Calculated properties

CoPd2 (No. 62) | PBEsol | volume: 13 Å³ per atom
CrPd2Zn6 (No. 12) | PBEsol+DMFT | largest lasting magnetic moment of any d shell in the paramagnetic regime: 3.862 Bohr magnetons | largest instantaneous d-shell magnetic moment: 3.998 Bohr magnetons